Calculated properties

| Compound | Symmetry | Case | Theory | Remark | Result |
|---|---|---|---|---|---|
| ordered Ga0.75Al0.25P | P-43m | Ru at an interstitial site, ordered phase of the alloy | HSE | a lower state may be missing; this method missed its lab check on levels | emission width at 300 K (electron capture at charge +1) 0.25 eV |
| ordered In0.25Al0.75As | P-43m | Al-site Na, ordered phase of the alloy | DD-RSH-CAM | not converged with the cell's size | emission width at 300 K (electron capture at charge -1) 0.29 eV |